Computed values

DD-r2SCAN run on ferroelectric orthorhombic HfO2, Ti replacing Hf (Ti_Hf), net spin 1 μB at charge -1 and 2 μB at charge -2 (remark: such values missed their lab check) finished: vertical emission energy if radiative (electron capture at charge -1) = 0.40 eV, vertical photoionization energy (electron release from charge -2) = 2.37 eV, vertical emission energy if radiative (hole capture at charge -2) = 4.50 eV, vertical photoionization energy (hole release from charge -1) = 6.47 eV